At the r2SCAN+rVV10 level, an isolated slab with 6 metal-atom layers built from bulk ferroelectric Pca21 HfO2 in the (010) orientation (polar axis c, 2×1 cell, bare, doped with 1 La for Hf and 1 interstitial H per 53 Å² cell, dopants in the second cation layer at the face with the higher vacuum level before doping) (remark: this method missed its lab check) shows a segregation energy, E(La at site) − E(La at slab centre) of -0.600 eV per La. At the LDA on r2SCAN+rVV10 geometries level, an isolated AlN(0001) slab of 7 cation planes built from the P6_3mc wurtzite phase (2×2 cell, 3 OH⁻ on the positive face and 3 H⁺ on the negative face, 1 La substituting Al per 33 Å² cell, dopants in the outermost cation layer of the positive face) (remark: the same calculation in r2SCAN+rVV10 missed its lab check; includes a lasting rearrangement of the host) shows a segregation energy, E(La at site) − E(La at slab centre) of -4.755 eV per La. At the r2SCAN+rVV10 level, a free-standing (111) film of 6 cation layers cut from monoclinic (P21/c) ZrO2 (bare, doped with 2 La for Zr and 1 O vacancy per 49 Å² cell, dopants in the second cation layer) (remark: this method missed its lab check) shows a segregation energy, E(La at site) − E(La at slab centre) of -0.649 eV per La. At the r2SCAN+rVV10 level, an isolated slab with 6 metal-atom layers built from bulk ferroelectric Pca21 Hf0.5Zr0.5O2 in the (100) orientation (polar axis c, Hf and Zr in alternate planes, 1×2 cell, bare, doped with 1 La for Hf and 1 F for O per 51 Å² cell, dopants in the outermost cation layer at the face with the lower vacuum level before doping) (remark: this method missed its lab check; the doped film is only metastable) shows a segregation energy, E(La at site) − E(La at slab centre) of -2.311 eV per La.